First-principles data

## Zr3SiO8 in I-42m, N on O's site, site 8i at 0.2 0.2 0.42
r2SCAN with HSE06 band edges results
emission bandwidth at 300 K for electron capture by a center of charge 0: 0.74 eV

## β-CdP2 in P43212, No. 96, Ge atom occupying a P lattice site, site 8b, x/a = 0.19, y/b = 0.71, z/c = 0.43
r2SCAN with HSE06 band edges results
emission bandwidth at 300 K for electron capture by a center of charge 0: 0.23 eV